Simulation summary

Within PBE, Sc2AlGaO6 (space group Cm, no. 8) is found to have a mean interatomic distance between aluminum and its 4 nearest neighbouring atoms of 1.949 Å and a mean interatomic distance between gallium and its 4 nearest neighbouring atoms of 1.901 Å. Within r2SCAN, Al3Ga3As4Sb2 (space group Cm, no. 8) is found to have a mean interatomic distance between aluminum and its 4 nearest neighbouring atoms of 2.529 Å and a mean interatomic distance between gallium and its 4 nearest neighbouring atoms of 2.527 Å. Al3InP2AsSb (space group Pmm2, no. 25) was studied in PBE, where its mean interatomic distance between aluminum and its 4 nearest neighbouring atoms equals 2.506 Å. Within PBEsol, Al7GaP2As6 (space group Imm2, no. 44) is found to have a mean interatomic distance between aluminum and its 4 nearest neighbouring atoms of 2.436 Å. InGaAlBN4 (space group Pm, no. 6) was studied in PBE, where its mean interatomic distance between aluminum and its 4 nearest neighbouring atoms equals 1.927 Å and its mean interatomic distance between boron and its 4 nearest neighbouring atoms equals 1.689 Å. In3Ga3AlBN8 (space group Cm, no. 8) was studied in PBE, where its mean interatomic distance between aluminum and its 4 nearest neighbouring atoms equals 2.008 Å and its mean interatomic distance between boron and its 4 nearest neighbouring atoms equals 1.778 Å. Within PBE+D3(BJ), Al2GaSe2S (space group Cm) is found to have a mean interatomic distance between aluminum and its 4 nearest neighbouring atoms of 2.444 Å. Within PBEsol, InAl3PAs3 (space group Pm, no. 6) is found to have a mean interatomic distance between aluminum and its 4 nearest neighbouring atoms of 2.444 Å.